Simulation summary

Q: What does DFT (r2SCAN) give for Rb$_{2}$Au$_{3}$ (Immm, no. 71)?
A: The interband contribution to ε$_{2}$ at 3 eV is 3.4 and the interband contribution to ε$_{2}$ at 5 eV is 3.4.